r2SCAN meta-GGA gives CaGeN$_{2}$ (space group I$\bar{4}$2d, no. 122) a shear modulus of 55 GPa and an E of 144 GPa.